DFT results

GaN–amorphous Al₀.₉Zr₀.₁O₁.₃₃N₀.₁₅ interface
functional: r²SCAN
remark: a learned potential made the glass
ρ (insulator): 3.361 g cm⁻³
high-frequency dielectric constant of the insulator: 3.126

InSb–amorphous Al₀.₈Si₀.₂O₁.₆ interface
functional: r²SCAN
remark: a learned potential made the glass; this method failed its lab check
ρ (insulator): 2.727 g cm⁻³
high-frequency dielectric constant of the insulator: 2.516

amorphous Sr0.8Al0.2O1.1 on GaN
functional: r²SCAN
remark: a learned potential made the glass
ρ (insulator): 4.175 g cm⁻³
high-frequency dielectric constant of the insulator: 3.142

ML WSe₂–amorphous Al₀.₈La₀.₂O₁.₅ interface
functional: r²SCAN
remark: a learned potential made the glass; this method failed its lab check
ρ (insulator): 3.713 g cm⁻³
high-frequency dielectric constant of the insulator: 2.930

GaN–amorphous Al₀.₉Lu₀.₁O₁.₅ interface
functional: r²SCAN
remark: a learned potential made the glass
ρ (insulator): 3.848 g cm⁻³
high-frequency dielectric constant of the insulator: 2.828

amorphous Ti0.8Hf0.2O2 on 4H-SiC
functional: r²SCAN
remark: a learned potential made the glass
ρ (insulator): 4.379 g cm⁻³
high-frequency dielectric constant of the insulator: 4.513

amorphous Sc2O3 on monolayer MoTe2
functional: r²SCAN
remark: a learned potential made the glass; this method failed its lab check
ρ (insulator): 3.718 g cm⁻³
high-frequency dielectric constant of the insulator: 4.258

4H-SiC–amorphous Ti₀.₇Al₀.₃O₁.₈₅ interface
functional: r²SCAN
remark: a learned potential made the glass
ρ (insulator): 3.023 g cm⁻³
high-frequency dielectric constant of the insulator: 3.773

GaN–amorphous Al₀.₇Hf₀.₃ON₀.₄₃ interface
functional: r²SCAN
remark: a learned potential made the glass
ρ (insulator): 5.503 g cm⁻³
high-frequency dielectric constant of the insulator: 3.869

InGaAs₂–amorphous Sc₀.₈Y₀.₂O₁.₅ interface
functional: r²SCAN
remark: a learned potential made the glass; this method failed its lab check
ρ (insulator): 3.964 g cm⁻³
high-frequency dielectric constant of the insulator: 4.059

GaN–amorphous Al₀.₇Ge₀.₃O₁.₆₅ interface
functional: r²SCAN
remark: a learned potential made the glass
ρ (insulator): 3.229 g cm⁻³
high-frequency dielectric constant of the insulator: 2.636

ML WS₂–amorphous Nb₀.₉Ga₀.₁O₂.₄ interface
functional: r²SCAN
remark: a learned potential made the glass; this method failed its lab check
ρ (insulator): 3.877 g cm⁻³
high-frequency dielectric constant of the insulator: 4.018